Simulation summary

Formula & Symmetry & Case & Functional & Remark & Result \\
\hline
F⁻-induced Si–N bond scission in Si(NH₂)(OH)₂-NHSiH₃ (a cluster representing silicon nitride) in water & - & 3 additional explicit water molecules, 1 M etchant, associative mechanism & r2SCAN-D4/SMD//B3LYP-D4 & this method missed its lab check & Int3 adduct free energy vs. free reactants (25 °C) 37.8 kJ mol⁻¹; Gibbs energy ΔG of the post-reactive complex relative to the reactants at infinite separation (25 °C) -6.6 kJ mol⁻¹ \\
amorphous InGaZnO4 of low density (5.24 g/cm³) & - & O atom (neighbours Zn at 1.88 Å (which has 3 O), Zn at 1.89 Å (4 O), Zn at 2.08 Å (4 O), In at 2.17 Å (5 O)), defect-free, quenched sample 1, 1 eV broadening, energy scale calibrated to ZnO's measured peak & r2SCAN with a full core hole & not checked against measurements; a learned potential made the glass & O K-edge absorption intensity at the top of peak 1 of 2 (as a cross section) 1.29 Mb; peak absorption cross section at the oxygen K edge (2nd peak out of 2) 0.90 Mb \\
antipolar orthorhombic (Pbca) ZrO2 with Mg on 3.12% of the cation sites and compensating vacancies on 1.56% of the O sites & - & clamped to the polar phase's (001) plane at -3% biaxial strain, in its own lowest orientation, one quasi-random Zr31MgO63 cell & r2SCAN+rVV10 & - & average QTAIM atomic charge of Mg 1.77 e; average QTAIM atomic charge of Zr 2.68 e; average QTAIM atomic charge of O -1.35 e \\
clean Mo(110) & - & reaction HfCl4 → HfCl3* + Cl* at a full inhibitor layer of butylphosphonic acid (bound by BuPO3H2 → PC4H10O3* + ½ H2; 5.9 per nm²), less one molecule per cell,, A = 1.54 nm², P = 10 Pa & transition-state theory on optB88-vdW//r2SCAN+rVV10 & not checked against measurements; a lower path may exist; an unconfirmed saddle; the product can fall back, so it assumes a further step that takes 1 s; the reference layer relaxed to a lower form; the top may be a constrained point on the way into the layer; with estimated vibrations & lg(r_net / s⁻¹) per site, competing pathways excluded, T = 150 °C -28.6; lg(r_net / s⁻¹) per site, competing pathways excluded, T = 250 °C -25.7; lg(r_net / s⁻¹) per site, competing pathways excluded, T = 350 °C -23.7 \\
amorphous indium gallium zinc oxide with an atomic ratio of In:Ga:Zn = 2:2:1 & - & O atom (bonded to 2 In and 2 Ga at 1.82 to 2.59 Å), defect-free quenched configuration #8 & HSE06 on r2SCAN geometries & such values missed their lab check; a learned potential made the glass & ¹⁷O quadrupolar coupling constant C_Q 3.57 MHz \\
gaseous GeBr⁻ & - & triplet, anion of: bromogermylidyne radical & ωB97X-D3(BJ) & - & net Hirshfeld charge on the Ge atom -0.55 e; net Hirshfeld charge on the Br atom -0.45 e; unpaired spin population on germanium from Hirshfeld analysis 1.85; unpaired spin population on bromine from Hirshfeld analysis 0.15 \\
bromellite (beryllium monoxide) & - & In_Be center & r2SCAN with HSE06 band edges & an unsure finite-size correction; the host's gap may be too narrow; this method missed its lab check & ε(−/3−) − E_v 9.14 eV; E_c − ε(−/3−) 0.42 eV \\
Al(CH3)ClF adsorbed on Al/Ir-terminated IrAl(110) & - & - & optB88-vdW//rev-vdW-DF2 & the same calculation in rev-vdW-DF2 missed its lab check & adsorbate binding energy (negative = attractive) -2.09 eV; formation energy (reference states: Al(s), CH₄(g), HCl(g), HF(g), H₂(g)) -4.15 eV \\
clean Ge(001)-2x1 & - & reaction SiHCl3(g) → SiCl3* + H* (dissociative adsorption) at the two atoms of one dimer (bare Ge and bare Ge), surface cell area 2.56 nm² & r2SCAN+rVV10 & - & zero-point vibrational energy (ZPVE) correction to the barrier height, measured from the adsorbed state -0.05 eV; ΔE_ZPE of the TS with respect to the separated reactants -0.04 eV; change in zero-point energy on adsorption, before reaction 0.01 eV; ZPE(product) − ZPE(separated reactants) -0.01 eV \\
cubic elemental rhodium & Fm-3m, no. 225 & Hᵢ center & LAK + defect scattering theory & - & residual resistivity per atomic percent in the dilute limit 0.156 μΩ cm per at.% \\
reactant complex of the gas-phase oxidative addition CoCp(CO) + N2H4 → Co(NH2)2Cp(CO) & - & spin triplet & PBE0-D3(BJ)//ωB97X-D3(BJ) & not checked against measurements & relative enthalpy at 298 K (vs. separated reactants) -59.0 kJ mol⁻¹ \\
I adsorbed on clean Pt(111), coverage 11.2 nm⁻² & - & removal of one surface atom as PtI2(g), surface unit cell of 0.80 nm² & r2SCAN+rVV10 & not checked against measurements; a rebuilt layer, which a real surface needn't reach; an upper bound & energy of removal at the most favourable site found, using surface ligands where any are needed 3.95 eV \\